Calculations on the (001) facet of TiMoN2O2 (C2/m) (6.3 Å thick film) with DFT (r2SCAN) yield a theoretical band gap of 1.7 eV.
With DFT (r2SCAN), we obtain for Fe2Co3Ni3 (P-4m2) a mean density of states in a window of roughly ±0.4 eV centred on E_F of 0.638 states/eV per atom, a DOS spin polarization near E_F of -60.22 % and a largest local spin magnetic moment μ_spin of 2.967 μ_B.
With DFT (PBEsol), we obtain for a sheet of Mg2Fe2Cl2I5Br a formation energy per atom of -0.9 eV/atom.
Calculations on the neutral Ta vacancy in TaW2N3 (P31c) (36-atom supercell) with DFT (PBEsol) yield a mean density of states in a window of roughly ±0.4 eV centred on E_F of 0.364 states/eV per atom.
Calculations on GaBP2 (P-4m2) with DFT (r2SCAN) (remark: doubtful: it includes the strain energy of another functional's geometry) yield an energy of mixing ΔE_mix (reference states: GaP and BP, both in space group F-43m) of 237.6 meV atom⁻¹.
With PBE+D3(BJ), we obtain for the (0001) facet of SnAl2 (P6222) (13.0 Å thick film) a mean density of states in a window of roughly ±0.2 eV centred on E_F of 0.470 states/eV per atom.
With PBE0@PBE, we obtain for a neutral Zn interstitial in Cd5Zn5S2Te8 (P1) (40-atom supercell) a theoretical maximum gap around the Fermi energy of 2.003 eV and a theoretical HOMO-LUMO energy gap ΔE_HL of 2.003 eV.
Calculations on a two-dimensional structure of Ge2PBr (Pmn21) (N = 2 layers) with DFT (PBE) yield a theoretical direct band gap of 1.180 eV.